First-principles data

Task: estimate the HSE06 result for ZrSeS in P-4m2 (+0.5% [100] uniaxial strain).
Answer: theoretical band gap 0.76 eV
Experiment gives ZrSeS (P-3m1) a band gap of 1.46 eV (single crystal, n-type, approximate).

Q: What does LAK give for Ti2PSb in P63/mmc (+2% uniaxial strain along [11-20], other dimensions held)?
A: The theoretical band gap is 0.00 eV.